Calculated properties

| formula | system | method | remark | result |
|---|---|---|---|---|
| reaction C2H4* → 2 CH2* on Sc/Si-terminated ScSi(010) (axes c < a < b) | - | rev-vdW-DF2 | the program warned about an electronic state | transition-state C–C bond length for the bond being broken 2.39 angstrom; imaginary frequency of the transition state (magnitude, rigid slab) 373 cm-1; Bader charge on the adsorbate in the transition state (net) -1.60 e; zero-point energy correction to the forward activation energy -0.12 eV |
| InGaZnO4 in a low-density amorphous state at 5.53 g/cm³ | In atom (neighbours O at 2.14, 2.14, 2.19, 2.31 and 2.38 Å; H at 1.81 Å; nearest metal Zn at 3.17 Å; 1.81 Å from the defect) at interstitial H (charge -1; as H on metal; nearest metals In at 1.8 Å, In at 2.0 Å, In at 3.3 Å, Zn at 3.4 Å and Ga at 3.4 Å) | HSE06 ΔSCF on r2SCAN geometries | not checked against measurements; a learned potential made the glass; usually not the lowest form at this charge; without the cell's charged background, about 0.2 eV higher per unit of positive charge | In 3d binding energy relative to the average for indium in the defect-free film -0.14 eV |
| CH3CH2CH2 adsorbed on Si-terminated C49-TiSi2(021) (axes a < c < b) | - | rev-vdW-DF2 | - | net Bader charge of the adsorbate -0.65 e; change in work function due to adsorption of one adsorbate per 1.36 nm² -0.35 eV; highest harmonic wavenumber of the adsorbate 3010 cm-1 |
| interstitial O in amorphous In-Zn oxide (In:Zn = 1:3) | charge -2, as an oxide ion, with O bonded to Zn at 1.98 Å, Zn at 2.00 Å, Zn at 2.01 Å, Zn at 2.01 Å | r2SCAN | a learned potential made the glass | highest harmonic wavenumber of the defect with the host atoms frozen 484 cm-1; Bader partial charge on that oxygen -1.28 e |
| gaseous hexafluoroacetylacetone (enol) (Hhfac) | C atom (bonded to H and 2 C), isolated molecule | PBEsol ΔSCF on r2SCAN+rVV10 geometries | - | C 1s photoelectron peak position on a vacuum-referenced binding-energy scale calibrated with one experimental line 291.81 eV; C 1s chemical shift referenced to the carbon atom bonded to 4 H in the free CH4 molecule 0.97 eV |
| pristine RuAl(110) | surface Ru atom (bonded to H, 6 Al and 4 Ru, and to C of the adsorbate; 0.1 Å above the adsorbate-free surface's top heavy atom; one of 2 alike) beside intact adsorbed Sn(NMe2)4, coverage 1.00 per nm² | RPBE ΔSCF on r2SCAN+rVV10 geometries | its lab check passed, but had no case like this; partly dissociated, with a bond stretched by over 18%; at best metastable, as a reacted form is lower | Ru 3d5/2 binding energy shift relative to the substrate peak 0.04 eV |
| adsorbate-free Rh(111) | C atom (bonded to 2 O and C, and to Rh of the surface) of intact adsorbed CF3COOH, coverage 1.01 per nm² | RPBE ΔSCF on r2SCAN+rVV10 geometries | not checked against measurements | C 1s core-level shift relative to C bonded to 2 O and one C in gas-phase CF3COOH after adding the work function of the adsorbate-free surface -4.73 eV |
| hydroxylated α-Al2O3(0001) surface (15.3 bridging OH nm⁻²) | reaction (O)2Al(OiPr)* + H2O → (O)2Al(OH)* + iPrOH (co-reactant's ligand exchange; following O-H* + AlMe2(OiPr) → O-AlMe(OiPr)* + CH4 and then O-H* + O-AlMe(OiPr)* → (O)2Al(OiPr)* + CH4; the grafted Al is bonded to one Al, two O and one OH of the surface), 1.37 nm² cell | transition-state theory on r2SCAN+rVV10 | this method missed its lab check on barriers; the products lie above the transition state | log10 of the rate constant in s⁻¹ from the adsorbed state at 300 °C 8.6; log10 of the rate constant in s⁻¹ from the adsorbed state at 400 °C 9.3 |
| GaN (10-10) surface, otherwise clean | reaction CH3* + H* → CH4(g) (recombinative desorption) at two top atoms that surface each other across a trough (Ga-CH3 and N-H), 1.32 nm² cell | ωB97M-V//r2SCAN+rVV10 | not checked against measurements | reaction energy with products at infinite separation 1.18 eV; ΔE_r to the adsorbed product state, prior to desorption 0.90 eV; energy needed to release the adsorbed product into the gas phase 0.28 eV |
| an isolated pair of neutral Ti and W atoms | lowest electronic state found, positive if the W end is positive | scalar-relativistic r2SCAN | - | μ(R = 1.3 Å) -0.44 D; μ(R = 1.4 Å) -0.76 D; μ(R = 1.5 Å) -3.51 D; μ(R = 1.6 Å) -3.38 D; μ(R = 1.8 Å) -2.51 D; μ(R = 2 Å) -2.61 D |
| gas-phase reaction AsMe2I → AsMe2 + I | - | ωB97M-V//PBE0-D3(BJ) | - | reaction enthalpy for bond cleavage at 298 K 208.9 kJ/mol; Δ_rG (298 K, 1 bar) 170 kJ/mol; Δ_rG (500 K, 1 bar) 144 kJ/mol; Δ_rG (700 K, 1 bar) 119 kJ/mol |
| α-cristobalite SiO2(101) with 4.9 Q3 silanols (single Si-OH) per nm² | reaction O-Si(nPr)(OMe)2* + H2O → O-Si(nPr)(OH)(OMe)* + MeOH (co-reactant's ligand exchange; following O-H* + Si(nPr)(OMe)3 → O-Si(nPr)(OMe)2* + MeOH; the grafted Si is bonded to one O of the surface), 1.63 nm² cell | rev-vdW-DF2//r2SCAN+rVV10 | r2SCAN+rVV10 missed its lab check on barriers; a higher saddle may lie on the way | E_a from the adsorbed state 1.31 eV; E_TS − E(separated reactants) 0.61 eV; reverse barrier from the adsorbed products 1.01 eV |
| amorphous indium gallium zinc oxide with an atomic ratio of In:Ga:Zn = 2:1:1 | Zn atom (bonded to 3 O; to 4 O without the defect; 3.18 Å from the defect) at an O vacancy (charge +2; the missing O was bonded to 2 In and 1 Ga; nearest metals In at 2.2 Å, Ga at 2.9 Å, Zn at 3.2 Å, In at 3.4 Å and Ga at 3.8 Å) | r2SCAN | not checked against measurements; a learned potential made the glass; without the cell's charged background, about 0.2 eV higher per unit of positive charge; with the core hole its sign may differ | initial-state chemical shift of the Zn 1s binding energy from its mean in the defect-free film 0.55 eV; initial-state ΔBE(Zn 1s) vs. the same atom without the defect 0.42 eV |
| w-ZnO:Mg with Mg at 16.7% of cation sites | stress-free, one quasi-random Zn40Mg8O48 cell, uniform polarization reversal through the layered hexagonal structure | LDA | not checked against measurements | polarization reversal barrier 88.7 meV per formula unit; end-point energy difference of the switching path (final minus initial) at fixed dopant arrangement -0.1 meV per formula unit |
| SiI2CH2CHCH2* → SiICH2CHCH2* + I* on the Si-terminated NiSi2(111) surface | - | r2SCAN+rVV10//rev-vdW-DF2 | the same calculation in rev-vdW-DF2 missed its lab check | reaction barrier measured from the adsorbed reactant 0.56 eV |
| amorphous SiBCN containing 8 atomic percent hydrogen (modeled as Si28B24N54C8H10) | reaction Si-N + H2 → Si-H + H-N of one molecule with one Si-N bond, at one 1.77 Å bond picked as typical, with the attacked Si bonded to 4 N, and the leaving N to 1 B and 2 Si at angles of 110° and 130° to the bond | r2SCAN+rVV10 | this method missed its lab check on reaction energies; the glass is a bond-switching model; other bonds change too; this glass's gap and easiest reactions may be those of defects; the attacked bond doesn't fully break | ΔG of reaction at 25 °C, 1 bar per gas 1.73 eV; ΔG of reaction at 400 °C, 1 bar per gas 2.26 eV; ΔG of reaction at 900 °C, 1 bar per gas 2.99 eV |
| gaseous ZnO | name: zinc monoxide | B2GP-PLYP-D3(BJ)//ωB97X-D3(BJ) | the neutral has a lower form | EA_adiab 2.26 eV |
| protonolysis reaction ZrCl4(g) + H2O2(g) → Zr(OOH)Cl3(g) + HCl(g) | - | transition-state theory with Eckart tunneling on PBE0-D3(BJ)//ωB97X-D3(BJ) | the same calculation in ωB97M-V missed its lab check on rates | log10 k_HPL at 100 °C (k in cm³/molecule/s) -14.4; log10 k_HPL at 200 °C (k in cm³/molecule/s) -14.3; log10 k_HPL at 300 °C (k in cm³/molecule/s) -14.2; log10 k_HPL at 400 °C (k in cm³/molecule/s) -14.1 |
| chlorine substituting for oxygen in amorphous indium zinc oxide with In:Zn = 1:1 | at an O site originally bonded to In at 2.10 Å, In at 2.14 Å, In at 2.17 Å, In at 2.18 Å, Fermi level at the conduction band minimum, against ½Cl2 and ½O2 | HISS | a learned potential made the glass; not checked against measurements; one site in one model; includes a lasting rearrangement of the glass | formation energy in charge state -1 4.24 eV |
| isolated Tc⁰–La⁰ atom pair | lowest electronic state found, relative to the separate atoms | scalar-relativistic LDA | not checked against measurements | two-body interaction energy at 0.35 Å separation 8952.1 eV; two-body interaction energy at 0.4 Å separation 6172.6 eV; two-body interaction energy at 0.45 Å separation 4442.1 eV; two-body interaction energy at 0.5 Å separation 3278.8 eV; two-body interaction energy at 0.6 Å separation 1845.1 eV; two-body interaction energy at 0.7 Å separation 1057.6 eV |
| clean NiSi(010) facet (space group No. 62 in the Pnma setting, shortest lattice vector b) | reaction aniline → NHPh* + H* (by N-H scission), 1.13 nm² cell | r2SCAN+rVV10 | not checked against measurements; the slab has a lower form | ΔE_rxn (separated reactants → adsorbed products) -1.41 eV |
| the gas-phase dissociative ionization e⁻ + GeH → Ge + H⁺ + 2 e⁻ | - | B2GP-PLYP-D3(BJ)//ωB97X-D3(BJ) | not checked against measurements; an atom's spin-orbit lowering may be too small | thermochemical threshold E_th(0 K) 16.31 eV |
| ZrO2 (polar orthorhombic Pca2₁) doped with Ba on 3.12% of the cation sublattice and charge-balanced by vacancies on 1.56% of O sites | (111) film at -1% biaxial strain, one quasi-random Zr31BaO63 cell, single domain, axis 1 the long one and 3 along the polarization as counted from fluorite | LDA | not checked against measurements | effective piezoelectric coefficient d33,f of a clamped film along the film normal -3.25 pm/V |
| gas-phase oxidative addition MoCp(CO)(NO) + H2 → MoH2Cp(CO)(NO) | - | PW6B95-D3(BJ)//ωB97X-D3(BJ) (ωB97X-V for some structures) | the same calculation in ωB97M-V missed its lab check on activation energies | transition-state enthalpy at 298 K (relative to the separated reactants, quintet path, step 1 of 2) 183.2 kJ/mol |